Simulation summary

Calculations on a Mg–B defect pair (Mg_B–B_N) in h-BN (at the measured lattice, charge 0, spin 1/2, about C1 symmetry, nucleus: B with 2 B at 1.60 to 1.61 Å, part of the defect and with the most spin) with HSE (remark: in a test radical the isotropic part was over 25% off the all-electron value) yield a smallest-magnitude principal value of the ¹¹B hyperfine tensor of 118 MHz, a ¹¹B principal hyperfine component A_2 (intermediate in magnitude) of 119 MHz, a principal ¹¹B hyperfine coupling constant with the largest absolute value of 215 MHz and a core spin-polarisation contribution to the ¹¹B Fermi contact term of -38.3 MHz.